DFT (r2SCAN) gives an In atom (bonded to 5 O at 2.08 to 2.20 Å) in indium zinc oxide (amorphous, 5 In per 1 Zn) (undefected host, quenched structure no. 6) (remark: such values missed their lab check, which had only other elements; a learned potential made the glass) a quadrupole coupling constant C_Q of ¹¹⁵In of 222 MHz and an asymmetry parameter of the nuclear quadrupole interaction of 0.78.